Simulation summary

DFT (r2SCAN) run on interstitial H at an asymmetric Σ75 (3 4̄ 0)/(2 1̄1 10) GB in fcc Cu, 52.2°, 151 sites prescreened with a machine-learned potential, this one at rank 48 from the most stable, 1.04 solute atoms per square nanometre (remark: not checked against measurements) finished: segregation energy from its most stable site in bulk Cu (negative if bound) = -0.07 eV